Simulation summary

HgPtCl6 (C2/m) by r²SCAN+D3(BJ) → formation energy per atom -0.69 eV per atom
Hf2Ru (P-3m1) by TPSS (remark: doubtful: it includes the strain energy of another functional's geometry) → formation energy per atom -0.33 eV per atom
Hf$_3$TaBi$_2$P$_2$ (P3m1, trigonal) by PBEsol → formation energy per atom -0.72 eV per atom
Ca2HFCl2 (P-4m2) by HSE06 → formation energy per atom -2.45 eV per atom